Sc3PtSi3 (space group Pnma) by r2SCAN => Sc 3d partial density of states at the Fermi level per eV per Sc atom 0.86, Pt 5d partial density of states at the Fermi level per eV per Pt atom 0.25, Si 3p partial density of states at the Fermi level per eV per Si atom 0.18
Ag<sub>2</sub>Au<sub>9</sub>Sn (space group P4/mmm) by r2SCAN => Ag 4d partial density of states at the Fermi level per eV per Ag atom 0.043, Au 5d partial density of states at the Fermi level per eV per Au atom 0.11, Sn 5s partial density of states at the Fermi level per eV per Sn atom 0.15, Sn 5p partial density of states at the Fermi level per eV per Sn atom 0.62